Crystal & Case & Theory & Remark & Result \\
\hline
Ta(NtBu)(NEt2)3 adsorbed on hydroxylated monoclinic HfO2(-111), with 2.3 terminal OH and 2.3 bridging OH per nm² & coverage 0.57 per nm², intact & ωB97M-V//r2SCAN+rVV10 & not checked against measurements; at best metastable, as a reacted form is lower in r2SCAN+rVV10 & adsorbate binding energy Eb (more negative = stronger binding) -1.69 eV \\
O3* on Pt(111) & - & optB88-vdW//rev-vdW-DF2 & the same calculation in rev-vdW-DF2 missed its lab check & adsorption energy ΔE_ads (exothermic negative) -1.93 eV; E_f (vs. H2O(g), H2(g)) 6.59 eV \\
HF adsorbed on 4H-SiC(000-1), with one H on each top C atom & coverage 1.02 per nm², intact & HSE06-D3//r2SCAN+rVV10 & not checked against measurements & adsorbate binding energy Eb (more negative = stronger binding) -0.18 eV \\
atomic H adsorbed on AlN(10-10), with one OH on each top Al and one H on each top N & coverage 1.08 per nm² & rev-vdW-DF2//r2SCAN+rVV10 & not checked against measurements; the surface is metastable, as it has a lower form & adsorbate binding energy Eb (more negative = stronger binding) -0.11 eV; adsorption energy referenced to half a gas-phase H2 molecule 2.32 eV \\
SiMe3(OH) adsorbed on fluorinated α-Al2O3(0001), with 15.3 bridging F per nm² & coverage 0.73 per nm², intact & r2SCAN+rVV10 & not checked against measurements & adsorbate binding energy Eb (more negative = stronger binding) -0.37 eV \\
SiF4 adsorbate on a bare m-ZrO2(-111) slab & coverage 0.75 per nm², intact & rev-vdW-DF2//r2SCAN+rVV10 & not checked against measurements; at best metastable, as a reacted form is lower in r2SCAN+rVV10 & adsorbate binding energy Eb (more negative = stronger binding) -1.58 eV \\
adsorption system of GaCl3 on hydroxylated TiO2(001) (anatase), 4.7 terminal OH nm^-2 & coverage 0.78 per nm², intact & RPBE-D3//r2SCAN+rVV10 & not checked against measurements; the real surface's reconstruction is left out; counts from the monomer, though the vapour can be largely dimers & adsorbate binding energy Eb (more negative = stronger binding) -1.47 eV \\
BCl3 adsorbed on bare α-quartz SiO2(0001), closed by siloxane bridges & coverage 0.70 per nm², intact & r2SCAN+rVV10 & not checked against measurements & adsorbate binding energy Eb (more negative = stronger binding) -0.33 eV \\
CH3-precovered Mo(110) (3.6 CH3 per nm²) with adsorbed MoO2Cl2 & 1.12 nm² cell & r2SCAN+rVV10//rev-vdW-DF2 & the same calculation in rev-vdW-DF2 missed its lab check on clean surfaces & adsorption energy ΔE_ads (exothermic negative) -4.99 eV \\
MeOH adsorbed on hydroxylated wurtzite ZnO(10-10), with 3.0 terminal OH, 3.0 bridging OH and 3.0 H2O per nm² & coverage 0.75 per nm², intact & r2SCAN+rVV10 & not checked against measurements & adsorbate binding energy Eb (more negative = stronger binding) -0.72 eV \\
SiMe3(OMe) adsorbed on amorphous Si3N4 with 4.3 NH2 and 4.3 NH per nm² & coverage 0.86 per nm², intact & CCSD(T)-corrected RPA+rSE//r2SCAN+rVV10 & not checked against measurements; the cluster correction is less sure than usual; one small patch, and a learned potential made the glass; the surface is metastable, as it has a lower form & adsorbate binding energy Eb (more negative = stronger binding) -0.56 eV \\
Si(100)-(2×1) with one Cl on each dimer atom and adsorbed C2H2 & coverage 0.85 per nm², intact & HSE06-D3//r2SCAN+rVV10 & not checked against measurements; at best metastable, as a reacted form is lower in r2SCAN+rVV10 & adsorbate binding energy Eb (more negative = stronger binding) -0.16 eV \\
NO on the bare (001) surface of TiSi2 in the C54 structure & coverage 0.64 per nm², intact & optB88-vdW & not checked against measurements; the thin slab distorts; the surface is metastable, as it has a lower form; at best metastable, as a reacted form is lower in r2SCAN+rVV10 & adsorbate binding energy Eb (more negative = stronger binding) -3.74 eV \\
tris(N,N'-diisopropylformamidinato)indium adsorbed on bare Cu(111) & coverage 0.67 per nm², intact & rev-vdW-DF2 & the same calculation in r2SCAN+rVV10 missed its lab check & adsorbate binding energy Eb (more negative = stronger binding) -1.17 eV \\
AlH(N(CH3)2)2 adsorbed on Al-terminated θ-CuAl2(001) & - & r2SCAN+rVV10//rev-vdW-DF2 & the same calculation in rev-vdW-DF2 missed its lab check & adsorption energy ΔE_ads (exothermic negative) -2.95 eV; formation energy relative to Al(s), CH4(g), NH3(g) and H2(g) 1.28 eV \\
RuO4(ads) on RuAl(100) (Al-term., 6.5 CH3/nm² preadsorbed) & 1.07 nm² cell & RPBE//rev-vdW-DF2 & the same calculation in rev-vdW-DF2 missed its lab check on clean surfaces; the surface itself rearranges; the layer rearranges into a higher form than its reference, and a lower one may exist & adsorption energy ΔE_ads (exothermic negative) -3.40 eV; change in E_ads with respect to the pristine surface (positive = less strongly bound) 2.84 eV \\